DFT results

Compound	Symmetry	System	Theory	Remark	N(E) within ~0.4 eV of E_F [states/eV per atom]
SrIrCoSi2	I-4m2, No. 119	-	DFT-LDA	-	0.443
C15 NbCr2	Fd-3m, No. 227	In dopant on a Cr site (In_Cr), 1 out of 16	r2SCAN meta-GGA	-	0.883
HfZrTa2Se8	Cm	-	mBEEF	-	0.389
Mg2HfZrRh4	P4/mmm, No. 123	Ti dopant on a Hf site (Ti_Hf), 1 out of 4	HSE06 hybrid DFT	-	0.189
Pd2Ag7	P-31m, No. 162	Au dopant on an Ag site (Au_Ag) (next to 10 Ag and 2 Pd), 1 out of 21	r2SCAN meta-GGA	doubtful	0.332
Ti5Pt3	P6_3/mcm, No. 193	neutral Pt-on-Ti antisite defect (Pt_Ti) (15-fold site), calculated in a cell of 32 atoms	DFT (PBEsol)	-	1.117
Ba3PdSn3	P-1, No. 2	neutral Pd vacancy (V_Pd), calculated in a cell of 28 atoms	DFT (PBEsol)	-	0.611
Ti3Cu4Al	Pmm2, No. 25	Ni dopant on a Cu site (Ni_Cu) (site 3 of 3), 1 out of 16	r2SCAN+rVV10	-	0.652